| crystal | system | functional | remark | free energy of activation ΔG_act (25 °C, max. rise from reactants or any prior minimum) [kJ/mol] |
|---|---|---|---|---|
| Si–H bond cleavage in the silicon cluster model SiH2(SiH3)-H by OH⁻ in aqueous solution | 3 extra explicit H2O, [etchant] = 1 M, associative alternative to the lowest pathway found | ωB97M-V/SMD//B3LYP-D4 | this method missed its lab check | 78.4 |